{"formula": "CsRbCuF6", "sg": "C2", "xc": "r²SCAN", "electron density of states mass [m_e]": 11, "effective density of conduction states at 300 K [per cm³]": 9e+20, "distance to the conduction bottom of the other spin [eV]": 0.56, "hole mass [m_e]": 14, "hole density of states mass [m_e]": 14, "effective density of valence states at 300 K [per cm³]": 1.3e+21}
{"formula": "BaMg2Ag2Sn2", "sg": "R-3m", "xc": "r²SCAN", "unscreened plasma energy of free electrons [eV]": 3.55, "least unscreened plasma energy over polarisations [eV]": 2.71, "lowest plasmon [eV]": 10.83, "sunlight absorbed by an opaque piece [%]": 53, "daylight through a 10 nm film [%]": 24, "width of hyperbolic range [eV]": 0.00}